First-principles data

formula, space group, system, method, remark, calculated band gap [eV]
Sc5Rh4Pd, "P4/mmm, no. 123", with the lattice vectors of Sc5Co4Pd, BEEF-vdW, -, 0.0
RuCo2GeSi2, "Amm2, no. 38", -, hybrid DFT (HSE06), -, 0.0
CO2, "Pbcn, no. 60", -, HSE06+D3, -, 8.3
C6H5N3OS, "P2_1, no. 4", under 4 GPa pressure, r2SCAN+rVV10, -, 2.6
Ga2CrTeO8, "Cmmm, no. 65", "+2.4% (001) biaxial strain, out-of-plane dimension fixed", LAK, -, 0.4
Sc2SeTe2, R3m, -1.2% biaxial strain in the (0001) plane, rev-vdW-DF2, doubtful: the gap is so narrow that the bands may be crossed or inverted, 0.1
C3H6N10O3, "P1, no. 1", -, HSE06+D3(BJ), -, 2.3
Pb5SnSe6, P-3m1, "+3% uniaxial strain along [0001], other dimensions held", hybrid DFT (HSE06), -, 0.5